{"compound": "RuPtNi6", "space_group": "No. 25", "method": "LDA", "net magnetization [μB/atom]": 0.39}